Computed values

crystal; system; method; remark; result
solid Os3(C5HF6N2)(CO)10H (C5HF6N2 has SMILES FC(F)(F)c1cc(C(F)(F)F)[n-]n1); molecular crystal, space group P21/c, Z = 4 in the primitive cell; r²SCAN-D4//rev-vdW-DF2; the same calculation in rev-vdW-DF2 missed its lab check on differences between like compounds; "static-lattice sublimation energy 125.1 kJ mol⁻¹; Δ_subH at 298 K (approximated by static Δ_subE − 2RT) 120.1 kJ mol⁻¹; D4 dispersion contribution to the static sublimation energy 88.6 kJ mol⁻¹"
solid Co(C14H20Si2) (C14H20Si2 has SMILES C[Si](C)(c1ccc[cH-]1)[Si](C)(C)[c-]1cccc1); molecular solid, space group P21, 2 formula units in the primitive cell; r²SCAN+rVV10//rev-vdW-DF2; the same calculation in rev-vdW-DF2 missed its lab check on differences between like compounds; "static-lattice sublimation energy 115.7 kJ mol⁻¹; Δ_subH at 298 K (approximated by static Δ_subE − 2RT) 110.8 kJ mol⁻¹"
GeH₄ crystal; molecular solid, space group P212121, 4 formula units in the primitive cell; r²SCAN+rVV10//rev-vdW-DF2; the same calculation in rev-vdW-DF2 missed its lab check on differences between like compounds; "static-lattice sublimation energy 19.8 kJ mol⁻¹; ΔH_sub(298 K) 15.1 kJ mol⁻¹"
solid Mo(C4H7)(C5H5)(CO)2 (C4H7 has SMILES C=C([CH2-])C); hypothetical molecular crystal built by substitution into the Cr analogue's structure, P21/c, 4 f.u. per primitive cell; r²SCAN+rVV10//rev-vdW-DF2; the same calculation in rev-vdW-DF2 missed its lab check on differences between like compounds; "static-lattice sublimation energy 107.2 kJ mol⁻¹; Δ_subH at 298 K (approximated by static Δ_subE − 2RT) 102.2 kJ mol⁻¹"
TiCl₄ crystal; molecular crystal, space group P21/c, Z = 4 in the primitive cell; r²SCAN+rVV10//rev-vdW-DF2; the same calculation in rev-vdW-DF2 missed its lab check on differences between like compounds; "static-lattice sublimation energy 53.4 kJ mol⁻¹; ΔH_sub(298 K) 48.4 kJ mol⁻¹"
sublimation 1/2 Cu2(C10H19N2)2(s) → CuC10H19N2(g) (C10H19N2 has SMILES CC(C)(C)N=C1CCC(C)(C)[N-]1); molecular crystal, space group P21/c, Z = 2 in the primitive cell; PBE0-D4//rev-vdW-DF2; the same calculation in rev-vdW-DF2 missed its lab check on differences between like compounds; "static-lattice sublimation energy 295.7 kJ mol⁻¹; ΔH_sub(298 K) 288.9 kJ mol⁻¹"
solid Fe(tmeda)(hfac)2; molecular crystal, space group C2/c, 2 formula units per primitive cell; PBE0-D4//rev-vdW-DF2; the same calculation in rev-vdW-DF2 missed its lab check on differences between like compounds; "static-lattice sublimation energy 103.2 kJ mol⁻¹; Δ_subH at 298 K (approximated by static Δ_subE − 2RT) 98.3 kJ mol⁻¹; D4 dispersion contribution to the static sublimation energy 109.5 kJ mol⁻¹"
solid Si2Br6; molecular crystal, space group C2/m, 1 formula unit per primitive cell; rev-vdW-DF2; "this method missed its lab check on differences between like compounds; this functional's sublimation energies depend on the pseudopotentials"; "static-lattice sublimation energy 88.2 kJ mol⁻¹; ΔH_sub(298 K) 83.3 kJ mol⁻¹; ΔE (crystal → unrelaxed gas-phase molecules) 88.6 kJ mol⁻¹; monomer relaxation energy E(optimized) − E(crystal geometry) -0.4 kJ mol⁻¹"
RhF₆ crystal; molecular crystal, space group Pnma, 4 formula units per primitive cell, hypothetical packing copied from the Ir analogue; rev-vdW-DF2; "this method missed its lab check on differences between like compounds; this functional's sublimation energies depend on the pseudopotentials"; "static-lattice sublimation energy 37.9 kJ mol⁻¹; ΔH_sub(298 K) 32.9 kJ mol⁻¹; ΔE (crystal → unrelaxed gas-phase molecules) 37.9 kJ mol⁻¹; monomer relaxation energy E(optimized) − E(crystal geometry) 0.0 kJ mol⁻¹"
solid Co(C8H12P)(C8H12) (C8H12P has SMILES Cc1[p-]c(C)c(C)c1C, C8H12 has SMILES CC1=C(C)C(C)=C1C); molecular crystal, space group P21/c, Z = 4 in the primitive cell; rev-vdW-DF2; "this method missed its lab check on differences between like compounds; this functional's sublimation energies depend on the pseudopotentials"; "static-lattice sublimation energy 111.0 kJ mol⁻¹; Δ_subH at 298 K (approximated by static Δ_subE − 2RT) 106.1 kJ mol⁻¹; ΔE (crystal → unrelaxed gas-phase molecules) 113.2 kJ mol⁻¹; monomer relaxation energy E(optimized) − E(crystal geometry) -2.1 kJ mol⁻¹"
sublimation 1/2 Ga2(tBu)2(NEtMe)2Cl2(s) → GaC7ClH17N(g); hypothetical molecular crystal built by substitution into the Al analogue's structure, P4̄21c, 4 f.u. per primitive cell; r²SCAN-D4//rev-vdW-DF2; the same calculation in rev-vdW-DF2 missed its lab check on differences between like compounds; "static-lattice sublimation energy 161.2 kJ mol⁻¹; Δ_subH at 298 K (approximated by static Δ_subE − 2RT) 156.2 kJ mol⁻¹"
solid W(C5H5)(CO)3H; molecular crystal, space group P21/c, 4 formula units per primitive cell; rev-vdW-DF2; "this method missed its lab check on differences between like compounds; this functional's sublimation energies depend on the pseudopotentials"; "static-lattice sublimation energy 90.7 kJ mol⁻¹; ΔH_sub(298 K) 85.7 kJ mol⁻¹; ΔE (crystal → unrelaxed gas-phase molecules) 92.2 kJ mol⁻¹; monomer relaxation energy E(optimized) − E(crystal geometry) -1.4 kJ mol⁻¹"
solid Zr(C13H14Si)(NMe2)2 (C13H14Si has SMILES c1c[cH-]c([Si]2(c3cc[cH-]c3)CCC2)c1); molecular crystal, space group P1̄, Z = 2 in the primitive cell; r²SCAN-D4//rev-vdW-DF2; the same calculation in rev-vdW-DF2 missed its lab check on differences between like compounds; "static-lattice sublimation energy 109.0 kJ mol⁻¹; Δ_subH at 298 K (approximated by static Δ_subE − 2RT) 104.1 kJ mol⁻¹; D4 dispersion contribution to the static sublimation energy 76.8 kJ mol⁻¹"
solid Rh(C8H12)(C7H7O) (C8H12 has SMILES CC1=C(C)C(C)=C1C, C7H7O has SMILES CC([O-])=C1C=CC=C1); hypothetical molecular crystal built by substitution into the Co analogue's structure, P1̄, 2 f.u. per primitive cell; PBE0-D4//rev-vdW-DF2; the same calculation in rev-vdW-DF2 missed its lab check on differences between like compounds; "static-lattice sublimation energy 100.7 kJ mol⁻¹; Δ_subH at 298 K (approximated by static Δ_subE − 2RT) 95.7 kJ mol⁻¹; D4 dispersion contribution to the static sublimation energy 101.6 kJ mol⁻¹"
solid Mo(C12H21N2)2(NtBu)O (C12H21N2 has SMILES Cc1c(C(C)(C)C)n[n-]c1C(C)(C)C); molecular crystal, space group P1̄, Z = 4 in the primitive cell; PBE0-D4//rev-vdW-DF2; the same calculation in rev-vdW-DF2 missed its lab check on differences between like compounds; "static-lattice sublimation energy 136.1 kJ mol⁻¹; Δ_subH at 298 K (approximated by static Δ_subE − 2RT) 131.1 kJ mol⁻¹; D4 dispersion contribution to the static sublimation energy 160.2 kJ mol⁻¹"
sublimation Zr2(dmap)2(OiPr)6(s) → Zr2(dmap)2(OiPr)6(g); ordered model of a disordered molecular solid, P1̄ symmetry, primitive-cell Z = 2; r²SCAN+rVV10//rev-vdW-DF2; the same calculation in rev-vdW-DF2 missed its lab check on differences between like compounds; "static-lattice sublimation energy 171.1 kJ mol⁻¹; Δ_subH at 298 K (approximated by static Δ_subE − 2RT) 166.2 kJ mol⁻¹"
sublimation of 2 mol of solid ZnCl₂ to 1 mol of gaseous Zn₂Cl₄; framework structure, space group P21/c, 12 formula units per primitive cell; PBE0-D4//rev-vdW-DF2; the same calculation in rev-vdW-DF2 missed its lab check on differences between like compounds; "static-lattice sublimation energy 207.0 kJ mol⁻¹; ΔH_sub(298 K) 202.1 kJ mol⁻¹"
solid Zr(C9H19O4Si2)2(OSiMe3)2 (C9H19O4Si2 has SMILES C[Si](C)(C)OC(=O)C=C([O-])O[Si](C)(C)C); molecular crystal, space group C2/c, 2 formula units per primitive cell; r²SCAN-D4//rev-vdW-DF2; "the same calculation in rev-vdW-DF2 missed its lab check on differences between like compounds; the volume may be wrong, to judge by measurements"; "static-lattice sublimation energy 145.6 kJ mol⁻¹; ΔH_sub(298 K) 140.9 kJ mol⁻¹; D4 dispersion contribution to the static sublimation energy 118.8 kJ mol⁻¹"
solid Sn(C6H6NSe)(Me)2Cl (C6H6NSe has SMILES Cc1cccnc1[Se-]); molecular crystal, space group P21/c, 4 formula units per primitive cell; r²SCAN+rVV10//rev-vdW-DF2; the same calculation in rev-vdW-DF2 missed its lab check on differences between like compounds; "static-lattice sublimation energy 113.1 kJ mol⁻¹; Δ_subH at 298 K (approximated by static Δ_subE − 2RT) 108.2 kJ mol⁻¹"
solid C9H27Ge3P (SMILES [CH3][Ge]([CH3])([CH3])[P]([Ge]([CH3])([CH3])[CH3])[Ge]([CH3])([CH3])[CH3]); hypothetical molecular crystal built by substitution into the Si analogue's structure, P21/c, 4 f.u. per primitive cell; r²SCAN-D4//rev-vdW-DF2; the same calculation in rev-vdW-DF2 missed its lab check on differences between like compounds; "static-lattice sublimation energy 81.7 kJ mol⁻¹; Δ_subH at 298 K (approximated by static Δ_subE − 2RT) 76.7 kJ mol⁻¹; D4 dispersion contribution to the static sublimation energy 60.2 kJ mol⁻¹"
SiF₄ crystal; molecular lattice, sp. gr. I4̄3m, primitive-cell Z = 1, hypothetical packing borrowed from the Ge congener; r²SCAN-D4//rev-vdW-DF2; the same calculation in rev-vdW-DF2 missed its lab check on differences between like compounds; "static-lattice sublimation energy 40.5 kJ mol⁻¹; ΔH_sub(298 K) 35.7 kJ mol⁻¹; D4 dispersion contribution to the static sublimation energy 15.9 kJ mol⁻¹"
solid Ru(C5Me5)(C6H9O) (C6H9O has SMILES C=C(C)C=C(C)[O-]); molecular solid, space group P212121, 4 formula units in the primitive cell; rev-vdW-DF2; "this method missed its lab check on differences between like compounds; this functional's sublimation energies depend on the pseudopotentials"; "static-lattice sublimation energy 115.0 kJ mol⁻¹; Δ_subH at 298 K (approximated by static Δ_subE − 2RT) 110.0 kJ mol⁻¹; ΔE (crystal → unrelaxed gas-phase molecules) 119.3 kJ mol⁻¹; monomer relaxation energy E(optimized) − E(crystal geometry) -4.3 kJ mol⁻¹"
solid Ru(C6H4N)(C5H5) (C6H4N has SMILES [N-]=C=C1C=CC=C1); molecular crystal, space group P212121, 4 formula units per primitive cell, hypothetical packing copied from the Fe analogue; r²SCAN+rVV10//rev-vdW-DF2; the same calculation in rev-vdW-DF2 missed its lab check on differences between like compounds; "static-lattice sublimation energy 111.4 kJ mol⁻¹; ΔH_sub(298 K) 105.4 kJ mol⁻¹"
sublimation of 2 mol of solid NbOCl₃ to 1 mol of gaseous Nb₂Cl₆O₂; P4̄21m chain phase, primitive cell of 4 formula units; r²SCAN-D4//rev-vdW-DF2; the same calculation in rev-vdW-DF2 missed its lab check on differences between like compounds; "static-lattice sublimation energy 172.5 kJ mol⁻¹; ΔH_sub(298 K) 168.7 kJ mol⁻¹"
solid Hf(C5Me5)(iPr-famd)Cl2; molecular crystal, space group P212121, 4 formula units per primitive cell, hypothetical packing copied from the Zr analogue, an ordered model of a disordered crystal; r²SCAN-D4//rev-vdW-DF2; the same calculation in rev-vdW-DF2 missed its lab check on differences between like compounds; "static-lattice sublimation energy 115.8 kJ mol⁻¹; Δ_subH at 298 K (approximated by static Δ_subE − 2RT) 110.9 kJ mol⁻¹; D4 dispersion contribution to the static sublimation energy 71.2 kJ mol⁻¹"
sublimation Al2(C5H10N)2H4(s) → Al2(C5H10N)2H4(g) (C5H10N has SMILES C1CC[N-]CC1); molecular crystal, space group P21/c, Z = 2 in the primitive cell; rev-vdW-DF2; "this method missed its lab check on differences between like compounds; this functional's sublimation energies depend on the pseudopotentials"; "static-lattice sublimation energy 109.3 kJ mol⁻¹; ΔH_sub(298 K) 104.6 kJ mol⁻¹; ΔE (crystal → unrelaxed gas-phase molecules) 110.5 kJ mol⁻¹; monomer relaxation energy E(optimized) − E(crystal geometry) -1.2 kJ mol⁻¹"
the sublimation Zn2(C14H25N2Si)2(Me)2(s) → Zn2(C14H25N2Si)2(Me)2(g) (C14H25N2Si has SMILES CC(C)C(C)(C)[Si](C)(C)[N-]Cc1ccccn1); molecular crystal, space group P21/c, 2 formula units per primitive cell; rev-vdW-DF2; "this method missed its lab check on differences between like compounds; this functional's sublimation energies depend on the pseudopotentials"; "static-lattice sublimation energy 204.3 kJ mol⁻¹; Δ_subH at 298 K (approximated by static Δ_subE − 2RT) 199.3 kJ mol⁻¹; ΔE (crystal → unrelaxed gas-phase molecules) 220.9 kJ mol⁻¹; monomer relaxation energy E(optimized) − E(crystal geometry) -16.6 kJ mol⁻¹"
solid Sn(C9H16NS2)2(C4H9)2 (C9H16NS2 has SMILES CCN(C(=S)[S-])C1CCCCC1, C4H9 has SMILES [CH2-]CCC); ordered model of a disordered molecular solid, P1̄ symmetry, primitive-cell Z = 2; PBE0-D4//rev-vdW-DF2; the same calculation in rev-vdW-DF2 missed its lab check on differences between like compounds; "static-lattice sublimation energy 179.2 kJ mol⁻¹; Δ_subH at 298 K (approximated by static Δ_subE − 2RT) 174.2 kJ mol⁻¹; D4 dispersion contribution to the static sublimation energy 202.0 kJ mol⁻¹"
solid Sn(C6H11)3Cl (C6H11 has SMILES [CH-]1CCCCC1); molecular crystal, space group P21/c, 4 formula units per primitive cell; r²SCAN+rVV10//rev-vdW-DF2; "the same calculation in rev-vdW-DF2 missed its lab check on differences between like compounds; the crystal's structure is less sure, from a coarse mesh"; "static-lattice sublimation energy 144.6 kJ mol⁻¹; Δ_subH at 298 K (approximated by static Δ_subE − 2RT) 139.7 kJ mol⁻¹"
sublimation Zn2(C6H14NO)2(Et)2(s) → Zn2(C6H14NO)2(Et)2(g) (C6H14NO has SMILES CC([O-])CCN(C)C); molecular crystal, space group P1̄, Z = 2 in the primitive cell; r²SCAN-D4//rev-vdW-DF2; "the same calculation in rev-vdW-DF2 missed its lab check on differences between like compounds; the volume may be wrong, to judge by measurements"; "static-lattice sublimation energy 124.1 kJ mol⁻¹; ΔH_sub(298 K) 120.3 kJ mol⁻¹; D4 dispersion contribution to the static sublimation energy 81.2 kJ mol⁻¹"
solid Ni(C4H10O2PS2)2 (C4H10O2PS2 has SMILES CCOP(=S)([S-])OCC); molecular crystal, space group P21/c, 2 formula units per primitive cell; r²SCAN+rVV10//rev-vdW-DF2; the same calculation in rev-vdW-DF2 missed its lab check on differences between like compounds; "static-lattice sublimation energy 162.3 kJ mol⁻¹; ΔH_sub(298 K) 159.0 kJ mol⁻¹"
SiBr₄ crystal; molecular crystal, space group P21/c, Z = 4 in the primitive cell; r²SCAN+rVV10//rev-vdW-DF2; the same calculation in rev-vdW-DF2 missed its lab check on differences between like compounds; "static-lattice sublimation energy 58.5 kJ mol⁻¹; ΔH_sub(298 K) 53.7 kJ mol⁻¹"